Computed values

| Crystal | Symmetry | Case | measured | Functional | Remark | Specific surface energy [J m-2] |
|---|---|---|---|---|---|---|
| PbF$_{2}$ (111) surface | Fm-3m | 3.5 Å thick film | - | PET-MAD-S 1.6 (machine-learned potential) | - | 0.40 |
| Co4SiGe3 | Cm | (010) surface, 7.3 Å film | - | SevenNet-l3i5 (machine-learned potential) | - | 1.34 |
| rock-salt CaTe (001) surface | - | 12.6 Å thick film | - | PET-OMAD-S (machine-learned potential) | - | 0.32 |
| Ti$_{3}$Hf (0001) surface | P6$_{3}$/mmc | 9.3 Å thick film | - | GGA-PBEsol | - | 2.06 |
| β-Ge$_{3}$N$_{4}$ (0001) surface | - | 7.7 Å thick film | - | r²SCAN | doubtful: it includes the strain energy of another functional's geometry | 2.29 |
| PtSTe (11-20) surface | P3m1 | 3.8 Å thick film | - | PET-MAD-S 1.6 (machine-learned potential) | - | 0.53 |
| AlIn$_{2}$Cu$_{3}$O$_{6}$ (100) surface | C2/m | 15.2 Å thick film | - | MACE-MPA-0+D3(BJ) (machine-learned potential) | - | 1.50 |
| rock-salt PbSe (001) surface | Fm-3m | 15.3 Å thick film | - | PW91 | doubtful: it includes the strain energy of another functional's geometry | 0.19 |
| TaSiC$_{2}$ (11-20) surface | R3m | 4.8 Å thick film | - | GGA-PBEsol | - | 2.12 |
| Ga$_{3}$NAs$_{2}$ (11-20) surface | P3m1 | 7.5 Å thick film | - | PET-MAD-S 1.6 (machine-learned potential) | - | 0.29 |
| Ga$_{2}$In$_{3}$ (100) surface | I4/mmm | 5.1 Å thick film | - | GGA-PBE | - | 0.46 |
| Ga$_{3}$Ge$_{2}$ (10-11) surface | R-3m | 10.5 Å thick film | - | r²SCAN | doubtful: it includes the strain energy of another functional's geometry | 0.11 |
| 3C-Ag (111) surface | - | 9.6 Å thick film | Ag (Fm-3m): mean surface energy = 1.1 J/m² | r2SCAN+rVV10 | doubtful: it includes the strain energy of another functional's geometry | 1.13 |
| Sn$_{2}$AsI (11-20) surface | R-3m | 4.2 Å thick film | - | LDA | - | 0.37 |
| Hf$_{4}$CN (010) surface | Cmmm | 7.6 Å thick film | - | LDA | - | 2.64 |
| Ni$_{2}$CeB$_{2}$C (100) surface | I4/mmm | 3.6 Å thick film | - | GGA-PBEsol | - | 2.25 |